Simulation summary

| Crystal | Space group | System | Functional | Result | experimental value |
|---|---|---|---|---|---|
| Zn8Ge8Sb15O | C2, #5 | - | HSEsol | ρ_calc 5.77 g/cc; formation energy ΔEcp relative to the most competing phases 112 meV per atom | - |
| Cs2SnF6 | P-3m1 | - | r2SCAN | ρ_calc 4.78 g/cc; formation energy ΔEcp relative to the most competing phases -66 meV per atom; cohesion energy 4.12 eV atom⁻¹ | - |
| MgZn2Te3 | Cc, #9 | - | r²SCAN+rVV10 | ρ_calc 4.99 g/cc; formation energy ΔEcp relative to the most competing phases 15 meV per atom; cohesion energy 2.80 eV atom⁻¹ | - |
| Sn7VO16 | R-3, #148 | - | r²SCANh | ρ_calc 7.37 g/cc; formation energy ΔEcp relative to the most competing phases 127 meV per atom | - |
| BiF3 (bismuth(III) fluoride) | Pnma, #62 | spin-unpolarized | r2SCAN | ρ_calc 7.95 g/cc; cohesion energy 3.84 eV atom⁻¹ | BiF3 (cubic, Fm-3m): density = 8.3 g/cm³ (298 K); BiF3 (phase not stated): cohesive energy = 3.47 eV per atom (heats of formation) |
| TaTe5 | Cmcm, #63 | - | rev-vdW-DF2 | ρ_calc 7.37 g/cc; formation energy ΔEcp relative to the most competing phases 62 meV per atom; DOS at the Fermi level 0.51 per eV per atom | - |
| Zn2OTe | I-42d, #122 | - | r2SCAN | ρ_calc 6.16 g/cc; formation energy ΔEcp relative to the most competing phases 190 meV per atom; cohesion energy 2.93 eV atom⁻¹ | - |
| LuNiGa | Pnma, #62 | - | r2SCAN | ρ_calc 10.01 g/cc; formation energy ΔEcp relative to the most competing phases -33 meV per atom; cohesion energy 4.61 eV atom⁻¹; DOS at the Fermi level 0.55 per eV per atom | - |